Simulation summary

According to r²SCAN, a Ga atom (neighbours O at 1.83, 1.86 and 1.96 Å; H at 1.55 Å; nearest metal Ga at 3.06 Å; 1.55 Å from the defect) at an O vacancy holding one H (charge -1; as H on metal; the missing O was bonded to 2 Ga and 1 Zn; nearest metals Ga at 2.0 Å, Ga at 2.2 Å, In at 2.6 Å, Zn at 2.6 Å and Ga at 3.3 Å) in low-density a-InGaZnO₄ model with ρ = 5.24 g·cm⁻³ (remark: not checked against measurements; a learned potential made the glass; it may ionize in a larger cell; metals trap two of the electrons, and in HSE06 such forms are almost never as stable as charge +1; without the cell's charged background, about 0.2 eV higher per unit of positive charge; with the core hole its sign may differ) has an initial-state Ga 1s core-level binding energy shift relative to the Ga average in the defect-free film of -0.17 eV and a ΔE_B(Ga 1s, initial state) with respect to the same site in the defect-free cell of 0.01 eV.